DFT results

[r2SCAN] B3 Cr5 (space group I4/mcm, No. 140): shear elastic modulus = 216 GPa, Young's modulus of elasticity = 526 GPa
[r²SCAN+U+rVV10] CoSnF4 (space group P21/c) (remark: the magnetic order is undecided): site magnetic moment (max.) = 2.62 μ_B, saturation magnetization = 0.00 T, lowest energy among non-FM spin configurations, referenced to FM = 0.0 meV per magnetic atom